Computed values

rev-vdW-DF2//r²SCAN+rVV10 predicts that the reaction [C4H10O3P]* + Ru(dmbd)(CO)3 → [C4H10O3P]Ru(dmbd)(CO)2* + CO (Ru(dmbd)(CO)3 = tricarbonyl(2,3-dimethylbutadiene)ruthenium) at a full inhibitor layer of butylphosphonic acid (bound by BuPO3H2 + OH* → PC4H10O3* + H2O; 3.4 per nm²) on amorphous SiO$_2$ with 4.1 OH/nm² (1.45 nm² cell) (remark: not checked against measurements; an unconfirmed saddle; one patch of a glass that a learned potential made; the slab has a lower form) has a transition-state energy (relative to the separated reactants) of 0.97 eV and an activation barrier (from the adsorbed state) of 1.65 eV. ωB97M-V/C-PCM//B3LYP-D4 gives OH⁻ attack on a NbO(OH)2-ONbO(OH)2 cluster representing Nb2O5 with Nb–O bond rupture in aqueous medium (3 more waters included explicitly, 1 mol dm⁻³ etchant, proceeds by hydrolysis) (remark: this method missed its lab check; the metal has fewer neighbors than in many solids, so may react far more easily than its film; the metal may hold too few waters; ωB97M-V's barriers on metals are below measured ones; forms with a further bridge, which can be much lower, were left out) a Gibbs energy barrier at 25 °C (largest rise from the reactants or any minimum reached first) of 76.3 kJ/mol and a log10 of the Eyring rate per bond in s⁻¹ (25 °C, 1 mol/L of etchant) of -0.6. CCSD(T)//PBE0-D3(BJ) gives the gas-phase reaction SnMe3(CH2SiMe3) → SnMe3 + CH2SiMe3 a bond dissociation enthalpy at 298 K of 300.5 kJ/mol. r²SCAN+rVV10 gives a free-standing (111) slab of monoclinic (P21/c) ZrO$_2$ with 5 cation layers (at +3% biaxial strain, bare) (remark: not checked against measurements) a surface energy (mean of both faces, relative to the equally strained crystal) of 1.6 J/m2, an energy relative to the bulk monoclinic (P21/c) phase without strain of 593.8 meV per cation, an energy of the equally strained crystal that it was cut from relative to the bulk monoclinic (P21/c) phase without strain of 56.5 meV per cation and a magnitude of the difference between its faces' vacuum levels of 0.00 eV.